{"formula": "Be2Ge2AsP3", "sg": "C2", "case": "(001) surface, ending in As over Be and, on the other side, ending in Be over P", "xc": "r2SCAN", "avg. surface energy γs [J/m^2]": 1.31, "isotropic part of the mean tensile surface stress [N/m]": 1.6}
{"formula": "zinc-blende GaP", "sg": "F-43m", "case": "Mg on Ga's site next to a vacancy of P", "xc": "r2SCAN", "remark": "v_P can rearrange into a lower defect", "binding energy Eb (positive = bound) for (Mg(Ga)–V(P))^{••} from Mg(Ga)′ + V(P)^{•••} [eV]": 1.27, "binding energy Eb (positive = bound) for (Mg(Ga)–V(P))^{×} from Mg(Ga)′ + V(P)^{•} [eV]": 1.03, "binding energy Eb (positive = bound) for (Mg(Ga)–V(P))′ from Mg(Ga)′ + V(P)^{×} [eV]": 0.90, "binding energy Eb (positive = bound) for (Mg(Ga)–V(P))′′ from Mg(Ga)′ + V(P)′ [eV]": 0.31, "binding energy Eb (positive = bound) for (Mg(Ga)–V(P))′′′ from Mg(Ga)′ + V(P)′′ [eV]": 0.23}
{"formula": "SrSnV2O8", "sg": "C2/c", "case": "V vacancy", "xc": "DD-RSH-CAM", "charge-state transition level (2+/+) referenced to the VBM [eV]": 2.37, "charge-state transition level (2+/+) under the CBM [eV]": 4.52, "charge-state transition level (+/-) referenced to the VBM [eV]": 4.23, "charge-state transition level (+/-) under the CBM [eV]": 2.66, "charge-state transition level (-/2-) referenced to the VBM [eV]": 4.72, "charge-state transition level (-/2-) under the CBM [eV]": 2.17}
{"formula": "Pb3O4 (110)", "sg": "Pbam, #55", "case": "outermost layer O, subsurface 2 Pb, from the bulk band edges", "xc": "r2SCAN", "EA [eV]": 3.92}
{"formula": "alpha-TeO2", "sg": "P41212, #92", "case": "F-for-O substitution (F(O))", "xc": "r2SCAN with HSE06 band edges", "charge-state transition level (+/-) referenced to the VBM [eV]": 2.83, "charge-state transition level (+/-) under the CBM [eV]": 1.33}
{"formula": "NbSr2O3N (110)", "sg": "Cmcm, #63", "case": "outermost layer half a plane of O, subsurface O, from the bulk band edges", "xc": "HSE06", "ionization energy [eV]": 4.69}
{"formula": "brannerite-type V2MgO6", "case": "antisite vanadium on the Mg sublattice", "xc": "r2SCAN with HSE06 band edges", "number of singly occupied orbitals in the +3 charge state": 0.00, "number of singly occupied orbitals in the +2 charge state": 1, "number of singly occupied orbitals in the +1 charge state": 2, "number of singly occupied orbitals in the 0 charge state": 3}
{"formula": "sulvanite NbCu3Te4", "sg": "P-43m, #215", "case": "Te monovacancy (V(Te))", "xc": "r2SCAN+rVV10 with HSE06 band edges", "photoluminescence linewidth at 300 K for recombination of a conduction-band electron with the defect in charge state +1 [eV]": 0.29}
{"formula": "Ag2Pd2Sr3Ge4 (010)", "sg": "Immm, #71", "case": "outermost layer Ag2Pd2Sr3Ge4, subsurface Ag2Pd2Sr3Ge4", "xc": "r2SCAN", "surface formation energy [J/m^2]": 0.88}
{"formula": "SnSe2O6 (011)", "sg": "P21/c, #14", "case": "outermost layer O, subsurface Se and O, from the bulk band edges", "xc": "HSE06", "ionization energy [eV]": 8.83}
{"formula": "γ-Ti3O5", "sg": "C2/c, #15", "xc": "r2SCAN+U", "Ti–O nearest-neighbor distance [angstrom]": 1.89}
{"formula": "CdAl4As4Se", "sg": "R3m", "case": "(11-20) surface, ending in CdAl4As4Se over CdAl4As4Se, from the bulk band edges", "xc": "HSE06", "EA [eV]": 3.55}
{"formula": "AgCoPO4", "sg": "P-1", "case": "(011) surface, ending in 2 O over AgCoP", "xc": "r2SCAN+U", "surface formation energy [J/m^2]": 0.61}
{"formula": "PtN2", "sg": "Pa-3", "case": "(100) surface, ending in N over Pt", "xc": "r2SCAN", "tensile surface stress τ averaged over in-plane directions [N/m]": 0.5}
{"formula": "Be2TeSe", "sg": "I-42d, #122", "case": "Te monovacancy (V(Te)), under the most favorable growth conditions for the defect", "xc": "r2SCAN with HSE06 band edges", "ΔHf (EF = E_VBM + Eg/2) [eV]": 3.42}
{"formula": "Ti0.5Fe0.5Pt3", "sg": "Pm-3m, #221", "case": "statistically disordered mixed crystal", "xc": "r2SCAN", "volume per atom [Å^3/atom]": 14.8}